DFT results

With DFT (r2SCAN), we obtain for an O atom (bonded to 1 In, 1 Ga and 1 Zn; 2.54 Å from the defect) at an O vacancy with one H 2.2 Å away (charge -1; as H on metal; the missing O was bonded to 1 In, 1 Ga and 2 Zn; the metals nearest to the vacant site are Ga at 1.7 Å, Zn at 1.8 Å, Zn at 2.3 Å, In at 2.4 Å and Zn at 2.9 Å) in amorphous InGaZnO4 (cooled at 3 K/ps) (remark: not checked against measurements; a learned potential made the glass; metals trap two of the electrons, and in HSE06 such forms are almost never as stable as charge +1; without the cell's charged background, about 0.2 eV higher per unit of positive charge; with the core hole its sign may differ) an initial-state O 1s binding-energy shift (relative to its element's mean in the defect-free film) of -0.44 eV and an initial-state O 1s binding-energy shift (relative to the same atom without the defect) of -0.18 eV.

With DFT (r2SCAN), we obtain for an O atom (bonded to 3 In; 3.00 Å from the defect) at an O vacancy (charge +2; the missing O was bonded to 2 In and 1 Zn; nearest metals Zn at 2.1 Å, In at 2.4 Å, In at 2.8 Å, Zn at 3.1 Å and Zn at 3.1 Å) in amorphous In-Ga-Zn-O (In:Ga:Zn = 2:1:3) (remark: not checked against measurements; a learned potential made the glass; includes a lasting rearrangement of the glass; without the cell's charged background, about 0.2 eV higher per unit of positive charge; with the core hole its sign may differ) an initial-state O 1s binding-energy shift (relative to its element's mean in the defect-free film) of 0.03 eV and an initial-state O 1s binding-energy shift (relative to the same atom without the defect) of 0.07 eV.

Calculations on an O atom (of a hydroxyl; neighbours Zn at 1.94 Å (which has 4 O), Zn at 2.02 Å (4 O), Zn at 2.12 Å (4 O); H at 0.975 Å; 0.97 Å from the defect) at an O vacancy holding two H (charge +2; as one H on metal and a hydroxyl; the missing O was bonded to 1 Ga and 3 Zn; nearest metals Ga at 1.7 Å, Zn at 2.1 Å, Zn at 2.1 Å, Zn at 2.3 Å and Zn at 3.4 Å) in a-Ga-Zn-O (cation ratio Ga:Zn = 1:5) with DFT (r2SCAN) (remark: not checked against measurements; a learned potential made the glass; without the cell's charged background, about 0.2 eV higher per unit of positive charge; with the core hole its sign may differ) yield an initial-state O 1s binding-energy shift (relative to its element's mean in the defect-free film) of 1.01 eV and an initial-state O 1s binding-energy shift (relative to the same atom without the defect) of 1.45 eV.

Calculations on an O atom (bonded to 1 In and 2 Ga; to 1 In, 2 Ga and 1 Zn without the defect; 2.48 Å from the defect) at an O vacancy holding one H (charge -1; as H on metal; the missing O was bonded to 2 Ga and 2 Zn; nearest metals Ga at 1.8 Å, Zn at 2.2 Å, Ga at 2.4 Å, Zn at 3.3 Å and Ga at 3.6 Å) in amorphous In-Ga-Zn-O (In:Ga:Zn = 1:3:2) with DFT (r2SCAN) (remark: not checked against measurements; a learned potential made the glass; metals trap two of the electrons, and in HSE06 such forms are almost never as stable as charge +1; without the cell's charged background, about 0.2 eV higher per unit of positive charge; with the core hole its sign may differ) yield an initial-state O 1s binding-energy shift (relative to its element's mean in the defect-free film) of -0.28 eV and an initial-state O 1s binding-energy shift (relative to the same atom without the defect) of 0.13 eV.

Calculations on an O atom (neighbours Ga at 1.97 Å (which has 5 O), In at 2.24 Å (4 O), In at 2.24 Å (6 O), In at 2.28 Å (5 O); 2.61 Å from the defect) at an O vacancy (charge 0; the missing O was bonded to 3 In and 1 Ga; nearest metals In at 1.7 Å, In at 2.0 Å, Ga at 2.4 Å, In at 2.7 Å and In at 3.6 Å) in a-In-Ga-O (cation ratio In:Ga = 3:1) with DFT (r2SCAN) (remark: not checked against measurements; a learned potential made the glass; with the core hole its sign may differ) yield an initial-state O 1s binding-energy shift (relative to its element's mean in the defect-free film) of 0.51 eV and an initial-state O 1s binding-energy shift (relative to the same atom without the defect) of 0.35 eV.

With DFT (r2SCAN), we obtain for an O atom (bonded to 1 In and 3 Zn; 3.37 Å from the defect) at an O vacancy (charge +2; the missing O was bonded to 2 In and 1 Zn; nearest metals In at 2.4 Å, In at 2.4 Å, Zn at 2.7 Å, Zn at 3.0 Å and Zn at 3.4 Å) in a-In-Zn-O (cation ratio In:Zn = 1:3) (remark: not checked against measurements; a learned potential made the glass; without the cell's charged background, about 0.2 eV higher per unit of positive charge; with the core hole its sign may differ) an initial-state O 1s binding-energy shift (relative to its element's mean in the defect-free film) of 0.04 eV and an initial-state O 1s binding-energy shift (relative to the same atom without the defect) of -0.02 eV.

With DFT (r2SCAN), we obtain for an O atom (of a hydroxyl; neighbours Zn at 1.88 Å (which has 4 O), Zn at 1.98 Å (4 O); H at 0.986 Å; 0.99 Å from the defect) at interstitial H (charge -1; as a hydroxyl; nearest metals Zn at 2.2 Å, Zn at 2.4 Å, Ga at 2.5 Å, Ga at 3.0 Å and Ga at 3.0 Å) in a-Ga-Zn-O (cation ratio Ga:Zn = 1:1) (remark: not checked against measurements; a learned potential made the glass; metals trap two of the electrons; includes a lasting rearrangement of the glass; without the cell's charged background, about 0.2 eV higher per unit of positive charge; with the core hole its sign may differ) an initial-state O 1s binding-energy shift (relative to its element's mean in the defect-free film) of -0.13 eV and an initial-state O 1s binding-energy shift (relative to the same atom without the defect) of 0.02 eV.

With DFT (r2SCAN), we obtain for an O atom (bonded to 3 Ga; 2.51 Å from the defect) at an O vacancy with one H 3.0 Å away (charge -1; as H on metal; the missing O was bonded to 3 Ga; the metals nearest to the vacant site are Ga at 1.0 Å, Ga at 1.8 Å, Ga at 2.5 Å, Ga at 3.0 Å and Ga at 3.2 Å) in a-Ga2O3 (remark: not checked against measurements; a learned potential made the glass; metals trap two of the electrons; includes a lasting rearrangement of the glass; without the cell's charged background, about 0.2 eV higher per unit of positive charge; with the core hole its sign may differ) an initial-state O 1s binding-energy shift (relative to its element's mean in the defect-free film) of 0.32 eV and an initial-state O 1s binding-energy shift (relative to the same atom without the defect) of 0.28 eV.

Calculations on an O atom (bonded to 3 In and 1 Zn; 3.60 Å from the defect) at an O vacancy holding one H (charge +1; as H on metal; the missing O was bonded to 2 In and 2 Zn; nearest metals In at 1.8 Å, In at 2.1 Å, Zn at 2.4 Å, Zn at 2.7 Å and Zn at 2.9 Å) in amorphous In-Ga-Zn oxide (In:Ga:Zn = 5:1:6) with DFT (r2SCAN) (remark: not checked against measurements; a learned potential made the glass; includes a lasting rearrangement of the glass; without the cell's charged background, about 0.2 eV higher per unit of positive charge; with the core hole its sign may differ) yield an initial-state O 1s binding-energy shift (relative to its element's mean in the defect-free film) of 0.02 eV and an initial-state O 1s binding-energy shift (relative to the same atom without the defect) of 0.06 eV.

With DFT (r2SCAN), we obtain for an O atom (bonded to 3 In and 1 Zn; 3.23 Å from the defect) at an O vacancy (charge 0; the missing O was bonded to 1 In and 3 Zn; nearest metals In at 1.9 Å, Zn at 2.0 Å, Zn at 2.3 Å, Zn at 2.4 Å and In at 2.9 Å) in amorphous In-Zn oxide (In:Zn = 1:1) (remark: not checked against measurements; a learned potential made the glass; it may ionize in a larger cell; with the core hole its sign may differ) an initial-state O 1s binding-energy shift (relative to its element's mean in the defect-free film) of -0.06 eV and an initial-state O 1s binding-energy shift (relative to the same atom without the defect) of -0.30 eV.

With DFT (r2SCAN), we obtain for an O atom (bonded to 2 Ga and 1 Zn; to 2 Ga and 2 Zn without the defect; 3.52 Å from the defect) at interstitial H (charge -1; as a hydroxyl; nearest metals Zn at 2.4 Å, Zn at 2.5 Å, In at 2.7 Å, In at 3.0 Å and Zn at 3.1 Å) in amorphous In-Ga-Zn oxide (In:Ga:Zn = 5:1:3) (remark: not checked against measurements; a learned potential made the glass; it may ionize in a larger cell; metals trap two of the electrons, and in HSE06 such forms are almost never as stable as charge +1; without the cell's charged background, about 0.2 eV higher per unit of positive charge; with the core hole its sign may differ) an initial-state O 1s binding-energy shift (relative to its element's mean in the defect-free film) of -0.52 eV and an initial-state O 1s binding-energy shift (relative to the same atom without the defect) of -0.93 eV.

With DFT (r2SCAN), we obtain for an O atom (bonded to 3 In and 1 Zn; 3.55 Å from the defect) at an O vacancy (charge 0; the missing O was bonded to 1 In, 1 Ga and 2 Zn; nearest metals Zn at 1.8 Å, In at 1.9 Å, Zn at 1.9 Å, Ga at 2.5 Å and Zn at 3.4 Å) in amorphous In-Ga-Zn-O (In:Ga:Zn = 1:1:2) (remark: not checked against measurements; a learned potential made the glass; with the core hole its sign may differ) an initial-state O 1s binding-energy shift (relative to its element's mean in the defect-free film) of 0.13 eV and an initial-state O 1s binding-energy shift (relative to the same atom without the defect) of -0.20 eV.